DFT results

| Crystal | Space group | System | Theory | Vacancy-induced Δμ<sub>tot</sub> [μ_B] |
|---|---|---|---|---|
| Pd<sub>8</sub>Ge<sub>2</sub>Te | No. 12 | neutral tellurium-site vacancy | r2SCAN | 0.00 |
| Hf<sub>3</sub>AlC | No. 63 | neutral aluminum-site vacancy | r2SCAN | 0.00 |
| V<sub>5</sub>Ga<sub>2</sub>C<sub>3</sub> | No. 166 | neutral gallium-site vacancy | LDA | 0.00 |
| NiV<sub>2</sub>O<sub>6</sub> | No. 15 | neutral oxygen-site vacancy | r2SCAN+U | 0.00 |